fragmentation of surface-bound Mo(C6H6)2 into surface-bound Mo(C6H6) and C6H6 on the (110) face of molybdenum initially covered by 1.1 C6H6/nm², slab cell with a surface area of 1.75 nm² / optB88-vdW//rev-vdW-DF2 (remark: the same calculation in rev-vdW-DF2 missed its lab check on clean surfaces' barriers; the barrier may be too high, as the path starts above the reactants' lowest state; a lower path, on which other bonds change too, may exist; the path may rise further; any barrier to entering the layer is left out; only an estimate, as no saddle converged) / ETS relative to the gas-phase reactant: -0.07 eV
bond scission in MoOCl4* giving MoOCl3* + Cl* on Si-terminated tetragonal MoSi2(112) after adsorption of an additional 16.9 Si atoms nm⁻², slab cell with a surface area of 1.24 nm² / RPBE//rev-vdW-DF2 (remark: the layer has a lower arrangement that the search missed; the saddle has no imaginary mode on a rigid slab; the surface itself rearranges; counts from the reactant's rearranged layer; the saddle is mainly another motion than the bond's breaking) / ETS relative to the gas-phase reactant: -0.99 eV / change in transition-state energy from the clean surface, with both energies relative to the gas: 0.49 eV
H abstraction from CH3OH* to give CH2OH* and H* on Ru(10-15) bearing 1.8 PhEt per nm², 1.69 nm² cell, PhEt: ethylbenzene / optB88-vdW//rev-vdW-DF2 (remark: the same calculation in rev-vdW-DF2 missed its lab check on clean surfaces' barriers; any barrier to entering the layer is left out) / ETS relative to the gas-phase reactant: -0.11 eV
reaction Rh(C2H4)2(Cp)* → Rh(cyclo[CCHCHCHCH])(C2H4)2* + H* on Rh(111) precovered with 5.1 O per nm², slab cell with a surface area of 1.57 nm² / r2SCAN+rVV10//rev-vdW-DF2 (remark: the same calculation in rev-vdW-DF2 missed its lab check on clean surfaces' barriers; any barrier to entering the layer is left out; the slab's lower magnetic state isn't used) / ETS relative to the gas-phase reactant: -1.14 eV
the reaction Ir(EtCp)(cod)* → Ir(cyclo[CCH2CH2CHCHCH2CH2CH])(EtCp)* + H* on Ir(111) precovered with 1.2 (EtCp) per nm², 1.61 nm² cell, cod: 1,5-cyclooctadiene / rev-vdW-DF2 (remark: this method missed its lab check on clean surfaces' barriers; any barrier to entering the layer is left out) / ETS relative to the gas-phase reactant: -0.65 eV
dissociation of adsorbed SiBr3CH3 into adsorbed SiBr2CH3 and adsorbed Br on the Si-terminated (021) surface of C49-TiSi2 (indexed with a < c < b) / RPBE//rev-vdW-DF2 / ETS relative to the gas-phase reactant: 1.05 eV
reaction Al(CH3CH(CH2)CH3)3* → Al(CH3CH(CH2)CH3)2* + CH3CH(CH2)CH3* on Al-terminated θ-CuAl2(001) precovered with 1.1 acac per nm², 1.83 nm² cell, acac: acetylacetonate / RPBE//rev-vdW-DF2 (remark: the barrier may be too high, as the path starts above the reactants' lowest state; the layer rearranges into a higher form than its reference, and a lower one may exist) / ETS relative to the gas-phase reactant: 1.08 eV
reaction Ni(CH2CHCH2)(Cp)* → Ni(CH2CHCH2)* + (Cp)* on Al/Ni-terminated NiAl(110) / RPBE//rev-vdW-DF2 (remark: the saddle is mainly another motion than the bond's breaking) / ETS relative to the gas-phase reactant: 1.95 eV